Q: What does r2SCAN give for a neutral Sc monovacancy in Sc₂CS [R-3m] (28-atom supercell)?
A: The mean radial shift ⟨Δr⟩ of the defect's first neighbours (negative if inward) is 0.100 Å and the greatest distance moved by any host atom is 0.172 Å.

Q: What does r2SCAN give for a neutral As monovacancy in Sr₅BiAs₂ [I4/mcm] (32-atom supercell)?
A: The mean radial shift ⟨Δr⟩ of the defect's first neighbours (negative if inward) is 0.078 Å and the greatest distance moved by any host atom is 0.113 Å.

Task: estimate the r2SCAN+D3(BJ) result for a neutral Mo vacancy (site 1 of 4) in Mo2S3Se [R3m] (36-atom cell).
Answer: mean radial shift ⟨Δr⟩ of the defect's first neighbours (negative if inward) 0.019 Å and greatest distance moved by any host atom 0.350 Å

Task: estimate the r2SCAN result for a neutral Al-on-Mg antisite defect (8-fold site) in Mg₄Sc₅Al [P4/mmm] (40-atom supercell).
Answer: mean radial shift ⟨Δr⟩ of the defect's first neighbours (negative if inward) -0.094 Å and greatest distance moved by any host atom 0.096 Å